r²SCAN run on rhombohedral MgZn3Se3Te (R3m) finished: calculated VBM–CBM gap = 1.23 eV
LDA+SOC run on UNi4Al (F-43m), +3% biaxial strain in the (001) plane, other dimensions held finished: calculated VBM–CBM gap = 0.00 eV
r²SCAN run on monoclinic La3Ru2Ge3 (C2/m) finished: mass per unit volume = 7.350 g cm⁻³, average nearest-neighbour interatomic distance = 2.717 angstrom, cell parameter a = 16.32 angstrom, b-axis lattice constant = 4.497 angstrom, lattice parameter c = 5.254 angstrom, β (conventional cell) = 101.2 degrees
optB88-vdW run on CaCuFeGe2 (I-4m2), +2.4% biaxial strain in the (001) plane, other dimensions held (remark: not the ground state) finished: net magnetic moment μ = 0.42 μB/atom
DFT-LDA run on orthorhombic Pb3Se4 (Pbam) (remark: doubtful: it includes the strain energy of another functional's geometry) finished: E_f = -0.27 eV atom⁻¹
SevenNet-0 (machine-learned potential) run on orthorhombic La3CeCu2O8 (Amm2), external pressure of 4 GPa finished: volume = 13.8 Å3/atom
r²SCAN run on orthorhombic Ba2PdO3 (Immm) finished: calculated VBM–CBM gap = 0.27 eV
GGA-PBEsol run on rhombohedral In7PBi4Sb2 (R3m) finished: DOS within ~0.4 eV of EF = 0.124 states/eV per atom